r2SCAN meta-GGA run on Fe5Al3 [No. 127] finished: ΔEf = -0.08 eV/atom
r2SCAN meta-GGA run on Sc3MgCo8(01-18) [No. 160] finished: surface energy = 2.10 J/m^2
diffusion Monte Carlo on cohesion (with LDA's fixed nodes) run on K3NaP2O6F2 [P-3m1] finished: DMC cohesive energy = 4.67 eV/atom
a learned potential, at 300 K with vibrations, on a structure that the potential relaxed and DFT didn't run on BeAl2SiN4 [Pc] finished: volume at 300 K from a machine-learned potential including vibrational effects = 9.39 Å^3/atom